First-principles data

Si(100)-(2×1):H (one H per dimer atom), reaction Si-H* + AlEt3 → Si-Et* + AlHEt2 (ligand's swap with surface hydrogen), lateral cell size 1.18 nm² / HSE06-D3(BJ)//r²SCAN+rVV10 (remark: its k-points omit Γ, so the gap may be too wide) / calculated thin-slab band gap including surface states before the reaction 2.12 eV / vacuum-aligned highest occupied eigenvalue of the initial slab -5.50 eV / vacuum-aligned lowest empty level of the slab before the surface reaction -3.38 eV / calculated transition-state bandgap of the thin slab with surface states included 2.08 eV / calculated thin-slab band gap with surface states for the product surface after any gaseous product has desorbed 2.11 eV / vacuum-referenced highest occupied level of the reacted slab once any volatile product has desorbed -5.30 eV